- first intermediate in the aqueous cleavage of the Ge-N bond of GeF3-NH2 (a cluster model of the oxidised surface of a nitride of Ge) by H3PO4, 3 further explicit waters, etchant at 1 mol/L, associative path; at this point: adduct: ωB97M-V/SMD//B3LYP-D4 WBI(Ge–N_leaving) 0.54, q_IAO(central Ge) 1.89 e, q_IAO(leaving N) -0.75 e, WBI(Ge–O, new bond) 0.66
- the third transition state in the aqueous cleavage of the Ge-N bond of GeF3-NHGe(OH)3 (a cluster model of the oxidised surface of a nitride of Ge) by HF with H3O⁺, 3 further explicit waters, etchant at 1 mol/L, its parts already together, associative path; at this point: Ge-F forms and 2 H transfers: ωB97M-V/SMD//B3LYP-D4 WBI(Ge–N_leaving) 0.57, q_IAO(central Ge) 1.86 e, q_IAO(leaving N) -0.88 e, Wiberg bond index of the forming Ge–F bond 0.04